Calculated properties

3C-SiC (F-43m), Rh on Si's site, 3C polytype, charge 0, spin 1/2, about C3v symmetry, nucleus: C with 3 Si at 1.87 to 1.89 Å and 1 Rh at 1.99 Å, 1.99 Å from the atom with the most spin, mean of 3 alike
functional: HSE06 hybrid DFT
smallest-magnitude principal value of the ¹³C hyperfine tensor: 5.11 MHz
middle principal component of the carbon-13 HFC tensor (ordered by magnitude): -5.86 MHz
largest-magnitude principal value of the ¹³C hyperfine tensor: -6.65 MHz
core-polarization correction to the ¹³C Fermi-contact hyperfine coupling: -2.63 MHz

cubic diamond (carbon), Li_C defect, charge -1, spin 1, about Cs symmetry, nucleus: C with 3 C at 1.49 Å and 1 Li at 1.81 Å, with the most spin, mean of 2 alike
functional: HSE06 hybrid DFT
smallest-magnitude principal value of the ¹³C hyperfine tensor: 37.1 MHz
middle principal component of the carbon-13 HFC tensor (ordered by magnitude): 37.8 MHz
largest-magnitude principal value of the ¹³C hyperfine tensor: 122 MHz
core-polarization correction to the ¹³C Fermi-contact hyperfine coupling: -32.1 MHz